Computed values

Task: estimate the optPBE-vdW result for the (11-20) surface of BaPt3 (space group R-3m) (6.8 Å film).
Answer: calculated band gap 0.00 eV

Task: estimate the DFT-PBEsol result for Al substituting for Zn (site 2 of 2) in MgZn7O8 (space group I-4m2) (1 in 14).
Answer: lattice constant a 6.451 Å, lattice constant c 9.096 Å, mean distance from the doped site to its 4 nearest neighbours 1.805 Å and change in volume per atom -0.116 %

Task: estimate the DFT-PBEsol result for CoTi3Zn2 (space group P4/mmm).
Answer: density of states within about 0.2 eV of the Fermi level 0.766 states/eV per atom, shear modulus (Hill average) 35.71 GPa, Young's modulus (Hill average) 98.98 GPa, elastic constant C11 188.4 GPa, elastic constant C12 124.1 GPa and elastic constant C13 129.3 GPa

Q: What does DFT-PBEsol give for Au3Y (001) (space group Pmmn) (film 10.2 angstroms in thickness)?
A: The work function is 3.95 eV.

Task: estimate the HSEsol result for the (11-20) surface of Pb3Sn2Se2Te3 (space group R3m) (4.4 Å film) (remark: doubtful: it includes the strain energy of another functional's geometry).
Answer: surface energy 0.23 J/m²

Q: What does DFT-PBEsol give for a neutral Ru vacancy in URuGa5 (space group P4/mmm) (28-atom cell)?
A: The mean outward shift of the defect site's first shell of neighbours is -0.095 Å and the largest shift of a host atom is 0.101 Å.

Q: What does DFT-PBEsol give for a neutral S vacancy (site 2 of 5) in Cd6S5Se (space group Cm) (36-atom cell, from the pure elements)?
A: The formation energy is 2.67 eV.

Q: What does r2SCAN+rVV10 give for Mg2HgZn2Te5 (space group Imm2)?
A: The volume is 31.4 Å³ per atom.

Task: estimate the DFT-PBEsol result for OTi3Zn2 (space group P4_132).
Answer: density of states within about 0.4 eV of the Fermi level 0.816 states/eV per atom

Task: estimate the DFT-HSE06 result for CaGeIn (space group P6_3/mmc).
Answer: bulk modulus 45 GPa

Task: estimate the vdW-DF3-opt1 result for Mo5Nb2Ti (space group I4/mmm) (remark: doubtful: it includes the strain energy of another functional's geometry).
Answer: formation energy -0.12 eV per atom

Task: estimate the vdW-DF3-opt1 result for a neutral Pb vacancy (VPb) in CdPb2Se4Sn (space group R-3m) (pure-element reservoirs, 32-atom supercell) (remark: doubtful: it includes the strain energy of another functional's geometry).
Answer: formation energy 1.84 eV

Q: What does optB88-vdW give for Lu2Te3 (11-20) (space group R-3) (film 14.6 angstroms in thickness)?
A: The calculated smallest direct gap is 1.108 eV.

Task: estimate the DFT-PBEsol result for Ge4Si6W5 (space group I4mm).
Answer: elastic constant C33 476.8 GPa, elastic constant C44 189.3 GPa and Poisson's ratio (Hill average) 0.175

Q: What does r2SCAN+D3(BJ)-ATM give for Br6SnZr (11-20) (space group R-3) (film 6.8 angstroms in thickness)?
A: The surface energy is 0.21 J/m².

Task: estimate the HSE06+D3 result for a 2D form of PS3Zn (space group R-3) (1 ML).
Answer: ionization energy 6.76 eV